First-principles data

HISS run on substitutional nitrogen impurity (N_O) in low-density (5.24 g cm⁻³) amorphous InGaZnO4, O site originally coordinated by Ga (1.87 Å) and two In (2.11 and 2.15 Å) (remark: a learned potential made the glass; not checked against measurements, and a related check on crystals missed; a single hole may be bound too weakly; one site in one model) finished: donor level (+1/0) below Ec = 1.45 eV, acceptor level (0/−1) below Ec = 1.68 eV, donor level (+1/0) above Ev = 2.00 eV, acceptor level (0/−1) above Ev = 1.76 eV